formula, symmetry, system, functional, remark, result
Sr5SSe4, I4/mmm, "(100) surface, 8.7 Å film", hybrid DFT (HSE06), -, mean distance to the nearest neighbour 2.984 Å; distance between the film's outermost nuclei 6.773 Å; shortest distance between two atoms 2.896 Å
Ca5S4Se, C2/m, "(010) surface, 6.0 Å film", hybrid DFT (HSE06), -, mean distance to the nearest neighbour 2.808 Å; distance between the film's outermost nuclei 4.311 Å; shortest distance between two atoms 2.758 Å
Al2NiPt(110), Fm-3m, 8.4 Å film, DFT (r2SCAN), -, mean distance to the nearest neighbour 2.498 Å; distance between the film's outermost nuclei 6.429 Å; shortest distance between two atoms 2.416 Å
Ge2ZrF8, C2/m, "sheet, 2 layers", r2SCAN+rVV10, -, mean distance to the nearest neighbour 1.949 Å; height between the outermost atoms 7.730 Å; mean spacing of the layers 4.950 Å
SnAg5(010), Cmmm, 12.1 Å film, DFT (r2SCAN), -, mean distance to the nearest neighbour 2.898 Å; distance between the film's outermost nuclei 10.05 Å; shortest distance between two atoms 2.874 Å
PtSe, P42/m, "(110) surface, 11.9 Å film", DFT (r2SCAN), -, mean distance to the nearest neighbour 2.421 Å; distance between the film's outermost nuclei 11.09 Å; shortest distance between two atoms 2.390 Å
RhAsTe(010), P21/c, 12.3 Å film, DFT (r2SCAN), -, mean distance to the nearest neighbour 2.479 Å; distance between the film's outermost nuclei 11.09 Å; shortest distance between two atoms 2.364 Å
CaBa5(10-10), P-62m, 12.8 Å film, DFT (r2SCAN), "doubtful: the cells may differ in a second way, such as a distortion that only some of them made, so their differences needn't come from the stated change", mean distance to the nearest neighbour 4.274 Å; distance between the film's outermost nuclei 11.64 Å; shortest distance between two atoms 4.226 Å
In2Ag2Au7(110), C2/m, 12.4 Å film, DFT (r2SCAN), -, mean distance to the nearest neighbour 2.749 Å; distance between the film's outermost nuclei 11.13 Å; shortest distance between two atoms 2.668 Å
Au3Ge2(010), P-1, 5.3 Å film, DFT (PBEsol), -, mean distance to the nearest neighbour 2.572 Å; distance between the film's outermost nuclei 3.019 Å; shortest distance between two atoms 2.531 Å
AuCa2N(110), Cmcm, 3.4 Å film, DFT (r2SCAN), -, mean distance to the nearest neighbour 2.332 Å; distance between the film's outermost nuclei 3.181 Å; shortest distance between two atoms 2.098 Å
SnInSr2(100), P21/m, 6.2 Å film, DFT (r2SCAN), -, mean distance to the nearest neighbour 3.125 Å; distance between the film's outermost nuclei 4.038 Å; shortest distance between two atoms 2.923 Å
MnMgRbCl6(100), C2, 6.5 Å film, hybrid DFT (HSE06), -, mean distance to the nearest neighbour 2.386 Å; distance between the film's outermost nuclei 6.112 Å; shortest distance between two atoms 2.212 Å
Cs2KI3, -, "(11-20) film, about 10 Å thick ({110} on the underlying cubic axes), with Rb for the outermost Cs", DFT (PBEsol), -, mean distance to the nearest neighbour 3.520 Å; height between the outermost atoms 8.014 Å; distance from a replaced site to the nearest atom of the rest of the film 3.554 Å
BiRuSc2(110), P4/mmm, 4.6 Å film, DFT (r2SCAN), -, mean distance to the nearest neighbour 2.754 Å; distance between the film's outermost nuclei 2.734 Å; shortest distance between two atoms 2.559 Å
Au5Ta(010), Amm2, 4.2 Å film, DFT (PBEsol), -, mean distance to the nearest neighbour 2.712 Å; distance between the film's outermost nuclei 2.811 Å; shortest distance between two atoms 2.413 Å